compound, symmetry, case, theory, result, measured
orthorhombic CrZnSnSe4, Imma, -, HSE03, maximum atom-resolved spin moment 3.376 μ_B, -
RbTlLiMnH6, P3m1, -, HSE06, maximum atom-resolved spin moment 1.764 μ_B; ΔE_mix vs. P-3m1 Tl2LiMnH6 and P-3m1 Rb2LiMnH6 -2.055 meV/atom, -
FeSO4, Pnma, -, PBEsol, maximum atom-resolved spin moment 3.428 μ_B, "FeSO4 (orthorhombic, Cmcm): ordered moment 4.1 μB (for Fe, 4.2 K)"
(110) cubic AlPtMnTi surface, F-43m, 6.3 Å thin film, r2SCAN, maximum atom-resolved spin moment 4.227 μ_B, -
rhombohedral GaMn2InO6, R3, -, r2SCAN, maximum atom-resolved spin moment 4.123 μ_B, -
trigonal Pt4TiSe8Te2, P3m1, -, HSE06+D3(BJ), maximum atom-resolved spin moment 0.076 μ_B, -
cubic Ga3RuTb, Pm-3m, -, r2SCAN, maximum atom-resolved spin moment 6.026 μ_B, -
monoclinic PbK2SeTe, P2_1/m, "neutral vacant Pb site (Va_Pb), supercell of 40 atoms", LDA, maximum atom-resolved spin moment 0.000 μ_B, -